Relaxed structures from a DFT study of Mo on Si's site at the 30° Shockley partial in Si (Fd-3m)

They can include metastable forms and reference structures, such as a clean host or a free molecule. Learned potentials proposed many of the starting structures, and made any amorphous part.

The defect in the dipole's cell (MoSi575), relaxed in r2SCAN with forces of up to 0.28 eV/Å left:
576
Lattice="20.5541 -18.8822 0.9265 19.5229 18.8822 -0.7957 0 0 15.3992" pbc="T T T"
Si 11.992 9.031 -0.32
Si 27.574 9.808 -0.258
Si 16.501 5.891 -0.152
Si 25.393 6.659 -0.161
Si 25.368 9.009 -0.177
Si 14.224 9.835 -0.22
Si 14.238 12.213 -0.219
Si 16.554 3.534 -0.082
Si 23.232 3.525 -0.054
Si 23.18 5.877 -0.115
Si 18.728 6.669 -0.12
Si 18.706 9.026 -0.142
Si 20.931 9.805 -0.133
Si 20.937 12.162 -0.112
Si 23.158 12.943 -0.133
Si 16.486 12.97 -0.136
Si 16.532 15.332 -0.08
Si 23.19 15.3 -0.073
Si 21.023 2.739 -0.036
Si 18.779 16.112 -0.039
Si 12.381 -0.412 0.142
Si 18.925 -0.395 0.085
Si 14.553 0.389 0.071
Si 21.134 0.386 0.066
Si 12.422 -2.78 0.267
Si 25.761 -2.747 0.265
Si 28.09 -6.663 0.409
Si 10.289 -6.038 0.438
Si 10.284 -3.729 0.437
Si 30.324 -5.844 0.514
Si 30.335 -3.458 0.456
Si 8.052 -6.739 0.557
Si 5.875 -2.78 0.669
Si 32.59 -2.691 0.803
Si 5.95 -0.398 0.841
Si 3.785 0.405 0.924
Si 39.486 -0.398 1.019
Si 37.272 0.404 1.038
Si 32.773 -0.335 1.188
Si 4.063 2.76 1.154
Si 6.331 3.526 1.24
Si 6.378 5.891 1.317
Si 33.108 3.623 1.431
Si 33.137 5.957 1.487
Si 8.627 6.645 1.518
Si 28.696 6.73 1.649
Si 10.877 9.836 1.581
Si 9.183 -0.627 1.717
Si 10.951 2.693 1.681
Si 30.907 2.886 1.701
Si 13.138 5.879 1.68
Si 15.353 9.042 1.72
Si 28.689 9.063 1.652
Si 13.176 3.516 1.764
Si 26.547 3.541 1.822
Si 19.846 5.882 1.816
Si 26.507 5.893 1.762
Si 15.367 6.677 1.753
Si 22.065 6.661 1.81
Si 22.039 9.015 1.791
Si 17.588 9.816 1.776
Si 24.257 9.793 1.757
Si 24.254 12.143 1.776
Si 17.599 12.177 1.792
Si 19.832 12.955 1.818
Si 17.683 2.747 1.869
Si 24.349 2.743 1.876
Si 19.901 3.527 1.878
Si 19.877 15.313 1.879
Si 22.106 16.102 1.872
Si 15.603 -0.398 2.044
Si 22.266 -0.401 1.997
Si 28.81 -0.381 1.991
Si 11.244 0.366 2.038
Si 17.81 0.394 2.008
Si 24.466 0.389 1.969
Si 17.948 -16.119 2.077
Si 20.179 -15.324 2.064
Si 20.239 -12.966 2.145
Si 20.181 -3.534 2.118
Si 15.728 -2.751 2.131
Si 22.398 -2.754 2.126
Si 15.826 -12.152 2.203
Si 22.469 -12.182 2.164
Si 15.826 -9.804 2.231
Si 22.487 -9.821 2.197
Si 18.042 -9.023 2.193
Si 24.72 -9.043 2.245
Si 18.018 -6.671 2.182
Si 24.71 -6.68 2.226
Si 13.573 -5.902 2.246
Si 20.235 -5.889 2.173
Si 13.529 -3.55 2.195
Si 26.904 -3.53 2.229
Si 26.94 -5.893 2.305
Si 9.168 -2.887 2.328
Si 29.129 -2.709 2.31
Si 30.872 0.615 2.269
Si 29.202 -9.854 2.403
Si 11.389 -9.059 2.358
Si 11.377 -6.722 2.376
Si 31.45 -6.665 2.465
Si 6.944 -5.966 2.502
Si 6.959 -3.626 2.545
Si 33.695 -5.897 2.641
Si 33.741 -3.531 2.701
Si 7.248 0.36 2.695
Si 36.006 -2.768 2.793
Si 2.701 -0.409 2.831
Si 0.507 0.399 2.863
Si 36.27 -0.41 2.989
Si 34.106 0.397 3.036
Si 7.475 2.701 3.148
Si 34.199 2.769 3.294
Si 32.03 6.724 3.432
Si 9.747 3.429 3.536
Si 9.754 5.821 3.477
Si 11.994 9.025 3.531
Si 29.791 3.719 3.588
Si 29.793 6.026 3.575
Si 11.99 6.645 3.579
Si 14.232 9.813 3.639
Si 27.582 9.812 3.605
Si 14.254 12.18 3.65
Si 14.321 2.738 3.732
Si 27.656 2.763 3.745
Si 16.495 5.893 3.7
Si 23.184 5.881 3.738
Si 18.725 6.669 3.732
Si 25.395 6.672 3.693
Si 18.704 9.028 3.708
Si 25.369 9.022 3.677
Si 20.931 9.808 3.717
Si 20.939 12.166 3.737
Si 23.165 12.945 3.717
Si 16.495 12.954 3.724
Si 21.029 2.743 3.815
Si 16.546 3.533 3.772
Si 23.237 3.528 3.797
Si 16.55 15.313 3.789
Si 23.207 15.304 3.774
Si 18.789 16.105 3.822
Si 18.956 -0.393 3.931
Si 25.524 -0.402 3.936
Si 21.16 0.39 3.918
Si 27.696 0.396 3.892
Si 21.271 -16.119 3.979
Si 16.882 -15.31 4.03
Si 23.515 -15.326 4.011
Si 19.059 -2.748 4.033
Si 12.228 -0.427 4.048
Si 14.443 0.387 3.952
Si 16.921 -12.955 4.106
Si 23.577 -12.966 4.091
Si 19.14 -12.171 4.08
Si 19.148 -9.814 4.113
Si 21.372 -9.033 4.118
Si 21.352 -6.677 4.106
Si 16.905 -5.889 4.108
Si 23.578 -5.899 4.136
Si 16.851 -3.537 4.056
Si 23.527 -3.543 4.074
Si 12.416 -2.773 4.125
Si 25.747 -2.75 4.116
Si 25.819 -12.191 4.159
Si 25.845 -9.823 4.183
Si 14.716 -9.025 4.166
Si 14.695 -6.677 4.158
Si 12.511 -9.829 4.252
Si 28.085 -9.043 4.301
Si 28.093 -6.664 4.254
Si 10.244 -5.913 4.298
Si 10.224 -3.553 4.302
Si 30.342 -3.454 4.292
Si 8.045 -6.726 4.417
Si 30.331 -5.844 4.351
Si 5.914 -2.803 4.514
Si 32.632 -2.739 4.626
Si 6.117 -0.437 4.631
Si 3.904 0.386 4.731
Si 30.936 0.608 4.73
Si 32.999 -0.405 4.939
Si 39.51 -0.409 4.917
Si 37.331 0.401 4.956
Si 4.078 2.75 4.994
Si 6.343 3.514 5.073
Si 33.138 3.616 5.246
Si 6.385 5.883 5.158
Si 33.147 5.952 5.324
Si 30.945 2.855 5.404
Si 8.631 6.642 5.363
Si 10.876 9.837 5.428
Si 10.922 2.679 5.546
Si 13.128 5.869 5.536
Si 28.702 6.716 5.538
Si 28.693 9.053 5.523
Si 13.16 3.501 5.619
Si 26.506 5.894 5.616
Si 15.361 6.668 5.611
Si 15.352 9.034 5.583
Si 22.038 9.016 5.642
Si 17.588 9.809 5.631
Si 24.257 9.789 5.615
Si 24.249 12.139 5.635
Si 28.998 -0.36 5.737
Si 17.688 2.75 5.717
Si 24.35 2.741 5.731
Si 19.907 3.529 5.729
Si 26.547 3.543 5.664
Si 19.849 5.884 5.667
Si 22.068 6.664 5.662
Si 17.605 12.169 5.652
Si 19.836 12.952 5.672
Si 19.886 15.31 5.735
Si 22.116 16.103 5.72
Si 17.829 0.396 5.834
Si 17.963 -16.115 5.934
Si 20.188 -15.317 5.921
Si 15.633 -0.399 5.852
Si 22.255 -0.402 5.873
Si 24.454 0.387 5.858
Si 20.241 -12.96 5.996
Si 15.832 -12.151 6.046
Si 22.47 -12.174 6.016
Si 22.49 -9.815 6.047
Si 18.042 -9.023 6.043
Si 18.016 -6.671 6.035
Si 20.233 -5.89 6.025
Si 13.535 -3.555 6.043
Si 20.178 -3.535 5.971
Si 15.733 -2.753 5.973
Si 22.394 -2.756 5.98
Si 11.088 0.347 5.989
Si 15.827 -9.803 6.08
Si 24.723 -9.036 6.096
Si 24.717 -6.672 6.075
Si 13.577 -5.907 6.088
Si 26.921 -3.515 6.071
Si 29.158 -2.696 6.147
Si 11.39 -9.066 6.181
Si 11.38 -6.729 6.177
Si 26.952 -5.883 6.15
Si 29.203 -9.858 6.251
Si 31.447 -6.663 6.313
Si 9.14 -2.876 6.307
Si 6.938 -5.971 6.369
Si 6.941 -3.631 6.43
Si 33.696 -5.911 6.495
Si 33.745 -3.55 6.555
Si 36.003 -2.77 6.648
Si 2.764 -0.408 6.65
Si 7.081 0.389 6.647
Si 0.57 0.397 6.707
Si 36.224 -0.407 6.864
Si 34.052 0.433 6.885
Si 9.135 -0.623 6.959
Si 7.444 2.72 7.019
Si 34.185 2.785 7.141
Si 9.745 5.829 7.332
Si 32.038 6.717 7.272
Si 9.73 3.44 7.392
Si 29.859 3.531 7.413
Si 29.847 5.891 7.413
Si 11.984 6.65 7.43
Si 11.991 9.031 7.383
Si 25.37 9.005 7.533
Si 14.227 9.824 7.498
Si 27.58 9.795 7.464
Si 14.245 12.197 7.519
Si 14.333 2.737 7.578
Si 27.671 2.756 7.577
Si 16.552 3.535 7.621
Si 16.5 5.893 7.552
Si 23.184 5.879 7.592
Si 18.727 6.67 7.583
Si 25.402 6.653 7.555
Si 18.705 9.027 7.563
Si 20.93 9.806 7.57
Si 20.935 12.163 7.593
Si 23.157 12.944 7.571
Si 16.492 12.959 7.577
Si 16.544 15.318 7.648
Si 23.188 15.301 7.632
Si 27.871 0.419 7.69
Si 21.03 2.74 7.669
Si 23.242 3.528 7.651
Si 18.789 16.108 7.674
Si 21.288 -16.118 7.828
Si 12.377 -0.412 7.843
Si 18.921 -0.395 7.79
Si 25.655 -0.401 7.756
Si 14.55 0.389 7.772
Si 21.128 0.386 7.777
Si 16.88 -15.311 7.881
Si 23.528 -15.327 7.855
Si 23.582 -12.967 7.935
Si 19.141 -12.17 7.931
Si 16.844 -3.535 7.908
Si 23.537 -3.536 7.92
Si 19.053 -2.749 7.885
Si 16.922 -12.956 7.954
Si 25.825 -12.196 8.004
Si 19.151 -9.814 7.963
Si 25.847 -9.827 8.031
Si 14.712 -9.031 8.016
Si 21.374 -9.031 7.969
Si 14.686 -6.681 8.01
Si 21.358 -6.673 7.955
Si 16.897 -5.889 7.959
Si 23.585 -5.895 7.984
Si 12.421 -2.78 7.968
Si 25.765 -2.753 7.962
Si 12.499 -9.819 8.098
Si 28.086 -9.044 8.148
Si 28.093 -6.663 8.104
Si 10.288 -6.038 8.14
Si 10.282 -3.728 8.138
Si 30.335 -3.45 8.145
Si 30.33 -5.841 8.201
Si 8.054 -6.747 8.271
Si 5.873 -2.778 8.373
Si 32.626 -2.752 8.473
Si 5.944 -0.396 8.546
Si 3.778 0.406 8.634
Si 33.026 -0.426 8.787
Si 39.531 -0.405 8.758
Si 37.336 0.398 8.805
Si 4.061 2.76 8.857
Si 6.33 3.527 8.94
Si 6.377 5.892 9.018
Si 33.137 3.595 9.119
Si 33.15 5.938 9.165
Si 8.626 6.647 9.218
Si 10.874 9.843 9.28
Si 9.181 -0.625 9.416
Si 10.949 2.693 9.38
Si 30.954 2.791 9.357
Si 13.136 5.88 9.382
Si 28.737 6.654 9.363
Si 15.352 9.039 9.435
Si 28.709 9.013 9.367
Si 13.174 3.517 9.464
Si 26.585 3.504 9.523
Si 19.846 5.881 9.517
Si 26.53 5.862 9.475
Si 15.366 6.675 9.46
Si 22.066 6.661 9.513
Si 22.039 9.014 9.493
Si 17.586 9.815 9.483
Si 24.258 9.791 9.461
Si 24.254 12.141 9.478
Si 17.598 12.176 9.506
Si 19.83 12.955 9.525
Si 31.061 0.459 9.587
Si 17.683 2.746 9.569
Si 24.371 2.737 9.576
Si 19.903 3.526 9.579
Si 19.877 15.312 9.592
Si 22.105 16.104 9.58
Si 15.599 -0.4 9.745
Si 22.287 -0.403 9.693
Si 28.92 -0.435 9.663
Si 11.242 0.366 9.738
Si 17.805 0.392 9.71
Si 24.498 0.388 9.657
Si 17.965 -16.115 9.783
Si 20.19 -15.321 9.768
Si 20.242 -12.963 9.846
Si 20.185 -3.534 9.818
Si 15.727 -2.754 9.831
Si 22.406 -2.754 9.827
Si 15.835 -12.158 9.896
Si 22.471 -12.181 9.864
Si 15.828 -9.808 9.928
Si 22.488 -9.821 9.896
Si 18.043 -9.024 9.891
Si 24.72 -9.045 9.945
Si 18.02 -6.671 9.881
Si 24.709 -6.684 9.924
Si 13.572 -5.907 9.944
Si 20.238 -5.888 9.872
Si 13.528 -3.554 9.894
Si 26.903 -3.544 9.923
Si 26.94 -5.903 10.003
Si 9.167 -2.886 10.028
Si 29.133 -2.756 10.021
Si 29.2 -9.852 10.104
Si 11.394 -9.07 10.053
Si 11.376 -6.73 10.074
Si 31.443 -6.655 10.168
Si 6.943 -5.964 10.206
Si 6.959 -3.624 10.247
Si 33.68 -5.869 10.361
Si 33.701 -3.491 10.447
Si 7.249 0.363 10.395
Si 35.983 -2.762 10.5
Si 2.705 -0.409 10.553
Si 0.511 0.397 10.6
Si 36.223 -0.405 10.719
Si 34.042 0.399 10.8
Si 7.475 2.703 10.849
Si 34.206 2.77 10.999
Si 32.08 6.722 11.121
Si 9.747 3.431 11.236
Si 9.753 5.824 11.177
Si 11.99 9.032 11.232
Si 29.814 3.629 11.265
Si 29.875 5.967 11.309
Si 11.988 6.65 11.279
Si 14.224 9.828 11.345
Si 27.588 9.797 11.297
Si 14.32 2.736 11.43
Si 16.495 5.888 11.401
Si 23.19 5.876 11.435
Si 18.723 6.668 11.432
Si 25.405 6.657 11.392
Si 18.704 9.026 11.41
Si 25.375 9.01 11.374
Si 20.93 9.807 11.418
Si 14.237 12.203 11.363
Si 20.941 12.165 11.439
Si 23.166 12.946 11.417
Si 16.482 12.968 11.43
Si 21.036 2.74 11.511
Si 27.679 2.736 11.477
Si 16.545 3.529 11.471
Si 23.248 3.522 11.494
Si 16.525 15.33 11.5
Si 23.21 15.305 11.475
Si 18.771 16.108 11.527
Si 18.962 -0.395 11.626
Si 25.58 -0.398 11.615
Si 21.169 0.387 11.609
Si 21.271 -16.118 11.688
Si 16.885 -15.305 11.731
Si 23.514 -15.325 11.716
Si 19.061 -2.748 11.731
Si 12.226 -0.43 11.747
Si 27.801 0.297 11.67
Si 14.44 0.386 11.651
Mo 30.174 1.175 11.722
Si 16.925 -12.951 11.806
Si 23.575 -12.966 11.793
Si 19.144 -12.167 11.78
Si 19.152 -9.81 11.813
Si 21.376 -9.028 11.818
Si 21.359 -6.67 11.806
Si 16.908 -5.889 11.807
Si 23.587 -5.893 11.836
Si 16.852 -3.537 11.755
Si 23.543 -3.534 11.774
Si 12.415 -2.776 11.824
Si 25.774 -2.75 11.823
Si 25.817 -12.192 11.86
Si 12.519 -9.828 11.947
Si 25.842 -9.825 11.884
Si 14.724 -9.026 11.865
Si 14.698 -6.678 11.857
Si 28.08 -9.044 12.003
Si 28.084 -6.666 11.959
Si 10.246 -5.918 11.995
Si 10.225 -3.556 12
Si 30.325 -3.471 12.01
Si 8.049 -6.735 12.112
Si 30.316 -5.849 12.058
Si 5.915 -2.798 12.213
Si 32.522 -2.555 12.304
Si 6.125 -0.435 12.333
Si 3.916 0.388 12.437
Si 32.419 -0.097 12.452
Si 39.46 -0.405 12.639
Si 37.259 0.402 12.689
Si 4.08 2.752 12.696
Si 6.344 3.516 12.774
Si 33.148 3.657 12.947
Si 6.385 5.885 12.859
Si 33.16 5.984 13.04
Si 8.631 6.645 13.064
Si 10.874 9.844 13.13
Si 10.923 2.679 13.245
Si 13.128 5.87 13.234
Si 28.714 6.689 13.233
Si 28.7 9.035 13.208
Si 31.031 2.771 13.27
Si 13.16 3.502 13.318
Si 26.514 5.872 13.311
Si 15.36 6.667 13.308
Si 15.351 9.033 13.277
Si 22.039 9.013 13.338
Si 17.586 9.811 13.328
Si 24.257 9.789 13.306
Si 24.251 12.138 13.329
Si 17.602 12.172 13.346
Si 17.689 2.746 13.413
Si 24.353 2.735 13.431
Si 19.906 3.527 13.423
Si 26.558 3.517 13.39
Si 19.848 5.881 13.362
Si 22.067 6.66 13.356
Si 19.834 12.953 13.369
Si 19.883 15.312 13.43
Si 22.114 16.104 13.417
Si 15.634 -0.4 13.549
Si 17.831 0.393 13.529
Si 24.475 0.383 13.544
Si 17.946 -16.114 13.641
Si 20.176 -15.318 13.626
Si 22.27 -0.404 13.558
Si 29.08 -0.319 13.552
Si 20.236 -12.96 13.699
Si 22.467 -12.173 13.717
Si 15.846 -12.14 13.75
Si 22.491 -9.812 13.747
Si 18.047 -9.018 13.744
Si 18.02 -6.667 13.735
Si 20.237 -5.887 13.724
Si 13.535 -3.556 13.742
Si 20.182 -3.533 13.669
Si 15.733 -2.754 13.672
Si 22.4 -2.756 13.678
Si 11.091 0.347 13.688
Si 15.833 -9.795 13.782
Si 24.725 -9.03 13.797
Si 24.723 -6.664 13.777
Si 13.578 -5.909 13.786
Si 26.949 -3.49 13.785
Si 11.394 -9.072 13.879
Si 11.381 -6.734 13.874
Si 26.957 -5.866 13.856
Si 29.188 -2.659 13.873
Si 29.201 -9.854 13.952
Si 31.437 -6.656 14.017
Si 9.143 -2.877 14.006
Si 6.938 -5.967 14.057
Si 6.943 -3.629 14.124
Si 33.661 -5.834 14.18
Si 33.671 -3.44 14.225
Si 35.947 -2.734 14.34
Si 2.762 -0.408 14.345
Si 7.091 0.39 14.346
Si 0.565 0.397 14.398
Si 35.989 -0.36 14.536
Si 33.716 0.458 14.527
Si 9.141 -0.624 14.659
Si 7.448 2.721 14.718
Si 34.135 2.78 14.864
Si 9.747 5.829 15.031
Si 32.035 6.732 14.986
Si 9.733 3.441 15.092
Si 29.842 3.581 15.145
Si 29.835 5.93 15.137
Si 11.986 6.651 15.129
Si 14.334 2.736 15.276
Si 27.667 2.746 15.312
Si 27.822 0.397 15.391
Si 21.283 -16.118 15.527
Si 25.618 -0.398 15.471
Si 16.846 -15.318 15.583
Si 23.525 -15.327 15.554
Si 23.581 -12.967 15.635
Si 19.133 -12.175 15.633
Si 16.845 -3.534 15.607
Si 23.536 -3.537 15.622
Si 19.054 -2.748 15.583
Si 16.911 -12.96 15.661
Si 25.823 -12.196 15.704
Si 19.148 -9.816 15.664
Si 25.846 -9.826 15.731
Si 14.714 -9.026 15.717
Si 21.372 -9.033 15.669
Si 14.686 -6.677 15.711
Si 21.357 -6.675 15.655
Si 16.898 -5.887 15.658
Si 23.583 -5.895 15.685
Si 12.499 -9.808 15.804
Si 28.084 -9.043 15.85
